DFT results

We ran r²SCAN on TaRh2Pt (space group P4/mmm) and found that its absorption of a small sphere in water (400 to 700 nm) is 6.1 μm²/μm³ and its absorption of a small sphere in water (700 to 1350 nm) is 3.3 μm²/μm³. When orthorhombic Hf2TiAl (space group Pmma) is calculated with r²SCAN, the absorption of a small sphere in water (400 to 700 nm) is 15 μm²/μm³ and the absorption of a small sphere in water (700 to 1350 nm) is 3.9 μm²/μm³. We ran r²SCAN on monoclinic Ca3Mg2Sn4 (space group C2/m) and found that its absorption of a small sphere in water (400 to 700 nm) is 10 μm²/μm³ and its absorption of a small sphere in water (700 to 1350 nm) is 2.9 μm²/μm³. We ran r²SCAN on monoclinic La4Pd2Ag5 (space group P2/m) and found that its absorption of a small sphere in water (400 to 700 nm) is 25 μm²/μm³ and its absorption of a small sphere in water (700 to 1350 nm) is 6.4 μm²/μm³. When orthorhombic BaRh2Si (space group Pmmn) is calculated with r²SCAN, the absorption of a small sphere in water (400 to 700 nm) is 16 μm²/μm³ and the absorption of a small sphere in water (700 to 1350 nm) is 4.9 μm²/μm³. When tetragonal ScPt6Cu (space group P4/mmm) is calculated with r²SCAN, the absorption of a small sphere in water (400 to 700 nm) is 12 μm²/μm³ and the absorption of a small sphere in water (700 to 1350 nm) is 4.2 μm²/μm³. We ran r²SCAN on orthorhombic HfGaGe (space group Cmcm) and found that its absorption of a small sphere in water (400 to 700 nm) is 9.5 μm²/μm³ and its absorption of a small sphere in water (700 to 1350 nm) is 6.1 μm²/μm³. When monoclinic NbSe2S (space group P2_1/m) is calculated with r2SCAN+rVV10, the absorption of a small sphere in water (400 to 700 nm) is 12 μm²/μm³ and the absorption of a small sphere in water (700 to 1350 nm) is 4.9 μm²/μm³. We ran r²SCAN on tetragonal Cr2MnFeN (space group P4/mmm) and found that its absorption of a small sphere in water (400 to 700 nm) is 13 μm²/μm³ and its absorption of a small sphere in water (700 to 1350 nm) is 5.3 μm²/μm³. When tetragonal NbFeRh6 (space group P4/mmm) is calculated with r²SCAN, the absorption of a small sphere in water (400 to 700 nm) is 7.0 μm²/μm³ and the absorption of a small sphere in water (700 to 1350 nm) is 2.7 μm²/μm³. We ran r²SCAN on B2 OsAl and found that its absorption of a small sphere in water (400 to 700 nm) is 32 μm²/μm³ and its absorption of a small sphere in water (700 to 1350 nm) is 1.2 μm²/μm³. When orthorhombic Ti3MoGa4 (space group Pmn2_1) is calculated with r²SCAN, the absorption of a small sphere in water (400 to 700 nm) is 12 μm²/μm³ and the absorption of a small sphere in water (700 to 1350 nm) is 4.8 μm²/μm³. We ran r²SCAN on cubic BaPtP (space group P2_13) and found that its absorption of a small sphere in water (400 to 700 nm) is 14 μm²/μm³ and its absorption of a small sphere in water (700 to 1350 nm) is 7.9 μm²/μm³. When orthorhombic AgCuSn2Se4 (space group Fmm2) is calculated with r2SCAN+rVV10, the absorption of a small sphere in water (400 to 700 nm) is 13 μm²/μm³ and the absorption of a small sphere in water (700 to 1350 nm) is 4.9 μm²/μm³. We ran r²SCAN on TbCoC2 (space group Amm2) and found that its absorption of a small sphere in water (400 to 700 nm) is 13 μm²/μm³ and its absorption of a small sphere in water (700 to 1350 nm) is 8.0 μm²/μm³. When cubic Au2HfIn (space group Fm-3m) is calculated with r²SCAN, the absorption of a small sphere in water (400 to 700 nm) is 16 μm²/μm³ and the absorption of a small sphere in water (700 to 1350 nm) is 4.2 μm²/μm³.